Computed values

At the harmonic transition-state theory on optB88-vdW//rev-vdW-DF2 level, N2* → 2 N* on NH-precovered Ir(211) (9.1 NH/nm²) (1.09 nm² of surface per periodic cell) (remark: the same calculation in rev-vdW-DF2 missed its lab check on clean surfaces' barriers; the layer rearranges into a higher form than its reference, and a lower one may exist; the barrier may be too high, as the path starts above the reactants' lowest state) shows a decadic logarithm of the forward rate coefficient in s⁻¹ at 200 °C of -16.2, a decadic logarithm of the forward rate coefficient in s⁻¹ at 300 °C of -11.4 and a decadic logarithm of the forward rate coefficient in s⁻¹ at 400 °C of -7.9.
According to harmonic transition-state theory on rev-vdW-DF2, the reaction Ru(CH2CHCHCH2)(PhEt)* + O* → Ru(cyclo[C(CHCH3)CHCHCHCHCH])(CH2CHCHCH2)* + OH* on Ru(0001) precovered with 5.0 O per nm² (1.59 nm² cell, PhEt: ethylbenzene) (remark: this method missed its lab check on clean surfaces' barriers; a pose with a barely broken bond is lower; an adsorbed state may be short-lived; may be too fast, as any rise to the separated fragments isn't counted) has a common logarithm of the rate constant of the forward reaction in s⁻¹ per site, at 200 °C and unit coverages of 2.9, a common logarithm of the rate constant of the forward reaction in s⁻¹ per site, at 300 °C and unit coverages of 4.6 and a common logarithm of the rate constant of the forward reaction in s⁻¹ per site, at 400 °C and unit coverages of 5.8.
At the harmonic transition-state theory on rev-vdW-DF2 level, the reaction HCHO* → CH2* + O* on Mo(110) precovered with 1.8 CH2CHCHCH2 per nm² (1.12 nm² cell) (remark: this method missed its lab check on clean surfaces' barriers; the layer has a lower arrangement that the search missed) shows a decadic logarithm of the forward rate coefficient in s⁻¹ at 200 °C of 8.9, a decadic logarithm of the forward rate coefficient in s⁻¹ at 300 °C of 9.7, a decadic logarithm of the forward rate coefficient in s⁻¹ at 400 °C of 10.2 and a log10 of the reverse rate constant in s⁻¹ at 300 °C, per site at unit coverages of -5.4.
At the harmonic transition-state theory on RPBE//rev-vdW-DF2 level, Rh(CH2CHCH2)(CO)2(a) → Rh(CH2CHCH2)(CO)(a) + CO(a) on oxygen-precovered rhodium (111) at 7.9 O nm⁻² (1.01 nm² of surface per periodic cell) (remark: the layer rearranges into a higher form than its reference, and a lower one may exist; the saddle has no imaginary mode on a rigid slab; the search may have missed a lower arrangement of the layer; may be too fast, as any rise to the separated fragments isn't counted) shows a decadic logarithm of the forward rate coefficient in s⁻¹ at 200 °C of 8.3, a decadic logarithm of the forward rate coefficient in s⁻¹ at 300 °C of 9.1 and a decadic logarithm of the forward rate coefficient in s⁻¹ at 400 °C of 9.7.
At the harmonic transition-state theory on RPBE//rev-vdW-DF2 level, the reaction Ni(tmeda)(CH3)Cl* + H* → Ni(tmeda)Cl* + CH4* on Al-terminated NiAl(100) (tmeda: tetramethylethylenediamine) (remark: a bond is so stretched that an adsorbate may be little more than its pieces) shows a common logarithm of the rate constant of the forward reaction in s⁻¹ per site, at 200 °C and unit coverages of -4.8, a common logarithm of the rate constant of the forward reaction in s⁻¹ per site, at 300 °C and unit coverages of -2.0 and a common logarithm of the rate constant of the forward reaction in s⁻¹ per site, at 400 °C and unit coverages of 0.0.
At the harmonic transition-state theory on optB88-vdW//rev-vdW-DF2 level, the reaction Si2H6* → 2 SiH3* on Ni/Si-terminated NiSi(111) precovered with 1.9 Me-amd per nm² (1.54 nm² cell, Me-amd: N,N'-dimethylacetamidinate) (remark: the same calculation in rev-vdW-DF2 missed its lab check on clean surfaces' barriers; an adsorbed state may be short-lived; the search may have missed a lower arrangement of the layer; the barrier may be far too high, as the top wasn't joined to the reactant; getting through the layer probably has a higher barrier; no saddle, as the path falls straight to the products) shows a decadic logarithm of the forward rate coefficient in s⁻¹ at 200 °C of 3.4, a decadic logarithm of the forward rate coefficient in s⁻¹ at 300 °C of 4.6 and a decadic logarithm of the forward rate coefficient in s⁻¹ at 400 °C of 5.4.
According to harmonic transition-state theory on RPBE//rev-vdW-DF2, the reaction Cu(hfac)(vtms)* → Cu(hfac)* + vtms* on Al-terminated θ-CuAl2(001) precovered with 5.5 C2H5 per nm² (1.83 nm² cell, hfac: hexafluoroacetylacetonate, vtms: vinyltrimethylsilane, SiC5H12) (remark: the surface itself rearranges; it may split as it lands; no saddle was found on the path; may be too fast, as any rise to the separated fragments isn't counted; the reactant is unbound in this method, so this means little) has a decadic logarithm of the forward rate coefficient in s⁻¹ at 200 °C of -0.1, a decadic logarithm of the forward rate coefficient in s⁻¹ at 300 °C of 2.5 and a decadic logarithm of the forward rate coefficient in s⁻¹ at 400 °C of 4.4.